Computed values

compound, space group, theory, remark, energy relative to the Cm ordering with 33% unlike pairs [meV/atom]
SiSbTe₃, "P1, triclinic", OFR2, doubtful: it includes the strain energy of another functional's geometry, -4.590